DFT results

- a-InGaZnO4 cooled at a rate of 270 × 10¹² K/s, O atom (bonded to 1 In and 2 Ga; 2.81 Å from the defect) at interstitial H (charge -1; as a hydroxyl; nearest metals Ga at 2.2 Å, In at 2.6 Å, In at 2.6 Å, Zn at 2.9 Å and In at 3.4 Å): r2SCAN (remark: such values missed their lab check; a learned potential made the glass; it may ionize in a larger cell; metals trap two of the electrons, and in HSE06 such forms are almost never as stable as charge +1) ¹⁷O quadrupolar coupling constant C_Q 6.13 MHz, asymmetry parameter η of the electric field gradient tensor 0.33